Q: What does the study of adsorption in HSE06+D4 (starting from r2SCAN's structures) give for CaCu<sub>6</sub>Ge<sub>2</sub>(001) surface (#123)?
A: The HSE06-D4 adsorption energy of COOH is -1.55 eV, the COOH adsorption energy minus HCOO adsorption energy using HSE06 with Grimme's D4 dispersion correction is 1.84 eV and the HSE06-D4 adsorption energy of HCOO is -3.39 eV.